DFT results

strontium erbium rhodium oxide Sr3ErRhO6 [R-3c]
functional: r²SCAN+rVV10
mass per unit volume: 6.83 g/cm3
energy above the lowest-energy combination of other phases: -65 meV atom⁻¹

GeSeS [P21/c]
functional: r²SCAN+rVV10
mass per unit volume: 3.95 g/cm3
energy above the lowest-energy combination of other phases: 7 meV atom⁻¹
cohesive energy (E_coh): 3.62 eV/atom
observed: GeSeS (α): density = 4 g/cm³

lithium magnesium arsenide LiMgAs [F-43m]
functional: DFT-r2SCAN
mass per unit volume: 3.01 g/cm3
energy above the lowest-energy combination of other phases: -88 meV atom⁻¹
cohesive energy (E_coh): 2.95 eV/atom

Sc-Zn-Ga compound Sc2Zn3Ga3 [Pmmm]
functional: DFT-r2SCAN
mass per unit volume: 6.25 g/cm3
energy above the lowest-energy combination of other phases: 32 meV atom⁻¹
cohesive energy (E_coh): 3.08 eV/atom
DOS at EF: 0.38 per eV per atom

Sb4Te2Se [R-3m]
functional: r²SCAN+rVV10
mass per unit volume: 6.28 g/cm3
energy above the lowest-energy combination of other phases: 4 meV atom⁻¹
cohesive energy (E_coh): 2.83 eV/atom
DOS at EF: 0.04 per eV per atom

monoclinic Ga2S3 [Cc]
functional: r²SCAN+rVV10
mass per unit volume: 3.65 g/cm3
energy above the lowest-energy combination of other phases: -36 meV atom⁻¹
cohesive energy (E_coh): 3.87 eV/atom
observed: density = 3.7 g/cm³, cohesive energy = 3.92 eV per atom (heats of formation)

magnesium gallium germanide Mg6GaGe2 [Immm]
functional: r²SCAN+rVV10
mass per unit volume: 3.07 g/cm3
energy above the lowest-energy combination of other phases: 34 meV atom⁻¹
cohesive energy (E_coh): 2.70 eV/atom
DOS at EF: 0.25 per eV per atom

In-Sn-Bi compound InSn3Bi [P21/m]
functional: r²SCAN+rVV10
mass per unit volume: 7.84 g/cm3
energy above the lowest-energy combination of other phases: 130 meV atom⁻¹
cohesive energy (E_coh): 3.00 eV/atom
DOS at EF: 0.46 per eV per atom

Y6Se2S3 [C2/m]
functional: r²SCAN+rVV10
mass per unit volume: 5.06 g/cm3
energy above the lowest-energy combination of other phases: 15 meV atom⁻¹
cohesive energy (E_coh): 5.70 eV/atom
DOS at EF: 0.41 per eV per atom

hafnium cobalt nitride Hf4CoN2 [Cmcm]
functional: DFT-r2SCAN
mass per unit volume: 13.20 g/cm3
energy above the lowest-energy combination of other phases: -3 meV atom⁻¹
cohesive energy (E_coh): 6.95 eV/atom
DOS at EF: 0.37 per eV per atom

CdSiN2 [I-42d]
functional: DFT-r2SCAN
mass per unit volume: 5.95 g/cm3
energy above the lowest-energy combination of other phases: 23 meV atom⁻¹
cohesive energy (E_coh): 4.56 eV/atom

CaAl2SiN4 [I-42m]
functional: DFT-r2SCAN
mass per unit volume: 3.32 g/cm3
energy above the lowest-energy combination of other phases: 174 meV atom⁻¹
cohesive energy (E_coh): 5.51 eV/atom

Gd4TiO4Se4 [C2/m]
functional: DFT-r2SCAN
mass per unit volume: 6.85 g/cm3
energy above the lowest-energy combination of other phases: -17 meV atom⁻¹
cohesive energy (E_coh): 6.14 eV/atom

Zr2CN [R-3m]
functional: optB86b-vdW
mass per unit volume: 6.94 g/cm3
energy above the lowest-energy combination of other phases: 8 meV atom⁻¹
DOS at EF: 0.26 per eV per atom

lanthanum manganese gallium oxide LaMnGaO5 [Pbam]
functional: r²SCAN+U
mass per unit volume: 6.00 g/cm3
energy above the lowest-energy combination of other phases: -24 meV atom⁻¹

thulium cobalt carbide TmCoC [P42/mmc]
functional: r²SCAN+rVV10
mass per unit volume: 9.22 g/cm3
energy above the lowest-energy combination of other phases: -34 meV atom⁻¹
DOS at EF: 0.29 per eV per atom

Zr-Bi compound ZrBi2 [Pnnm]
functional: r²SCAN+rVV10
mass per unit volume: 10.50 g/cm3
energy above the lowest-energy combination of other phases: -29 meV atom⁻¹
cohesive energy (E_coh): 4.08 eV/atom
DOS at EF: 0.21 per eV per atom

AgIn3As2Se2 [P-4m2]
functional: r²SCAN+rVV10
mass per unit volume: 5.66 g/cm3
energy above the lowest-energy combination of other phases: 11 meV atom⁻¹
cohesive energy (E_coh): 3.25 eV/atom
DOS at EF: 0.00 per eV per atom

titanium telluride TiTe5 [Cmcm]
functional: rev-vdW-DF2
mass per unit volume: 6.03 g/cm3
energy above the lowest-energy combination of other phases: 9 meV atom⁻¹
DOS at EF: 0.21 per eV per atom

SrLaTe2 [P-3m1]
functional: r²SCAN+rVV10
mass per unit volume: 5.68 g/cm3
energy above the lowest-energy combination of other phases: 12 meV atom⁻¹
cohesive energy (E_coh): 4.72 eV/atom
DOS at EF: 0.39 per eV per atom

RbMoSbO6 [Imma]
functional: DFT-r2SCAN
mass per unit volume: 4.90 g/cm3
energy above the lowest-energy combination of other phases: 25 meV atom⁻¹
cohesive energy (E_coh): 4.83 eV/atom

thallium strontium chloride TlSrCl3 [Cmcm]
functional: rev-vdW-DF2
mass per unit volume: 4.30 g/cm3
energy above the lowest-energy combination of other phases: 32 meV atom⁻¹

Ba3Gd2O5(O2) [C2/m]
functional: DFT-r2SCAN
mass per unit volume: 6.30 g/cm3
energy above the lowest-energy combination of other phases: 51 meV atom⁻¹
cohesive energy (E_coh): 5.80 eV/atom

Ag2AsSe3 [P21/c]
functional: r²SCAN+rVV10
mass per unit volume: 6.10 g/cm3
energy above the lowest-energy combination of other phases: 73 meV atom⁻¹
cohesive energy (E_coh): 2.97 eV/atom